At the PET-OMat-S (machine-learned potential) level, BaKSb (F-43m) shows a bulk modulus of 21 GPa.
According to PET-OMAD-S (machine-learned potential), WTa (Fd-3m) has a bulk modulus of 234 GPa.